Calculated properties

r2SCAN+rVV10 run on H2O on p(2×1)-O/W(110), 0.5 ML O in threefold hollows, 0.88 intact molecules per nm² finished: net charge of the adsorbed species by Bader partitioning = 0.05 e, work function shift upon adsorption = -0.62 eV
r2SCAN+rVV10 run on O2 on am-SiO2 with a surface Si-CH3 concentration of 4.1×10¹⁴ cm⁻², 0.69 intact molecules per nm² (remark: one small patch, and a learned potential made the glass; at best metastable, as a reacted form is lower in r2SCAN+rVV10) finished: net charge of the adsorbed species by Bader partitioning = -0.01 e, adsorption-induced vacuum level shift = 0.01 eV, unsigned net spin moment of the adsorbate by Hirshfeld population analysis = 1.97 Bohr magnetons
rev-vdW-DF2 run on Cu(CF3C(O)CC(CF3)O) adsorbed on Cu(111) finished: net charge of the adsorbed species by Bader analysis = -0.86 e, work function change upon adsorption at one adsorbate per 1.41 nm² = 0.39 eV, upper end of the adsorbate's harmonic vibrational spectrum = 1503 cm^-1
r2SCAN+rVV10 run on H2Se on TiN(111) with surface NH groups at full coverage in the next nitrogen lattice positions, 1.08 intact molecules per nm² (remark: an idealized termination) finished: net charge of the adsorbed species by Bader partitioning = -0.01 e, work function shift upon adsorption = 0.39 eV